PBEsol+U+V gives MnFeMoSb2(PO4)6 (space group R3) (element: Mo) an average U value from linear response theory of 4.84 eV, an average intersite interaction V with the ligands from linear-response theory of 1.28 eV and a PBEsol+U+V d-orbital weight at the VBM of 53 %.

PBEsol+U+V predicts that La4V3SiO16 (space group C2) (element: V) has an average U value from linear response theory of 6.77 eV and an average intersite interaction V with the ligands from linear-response theory of 1.51 eV.